DFT results

PET-OMAD-S (machine-learned potential) run on ordered ZrTiAs0.5Sb0.5 (space group No. 107) finished: compression modulus = 120 GPa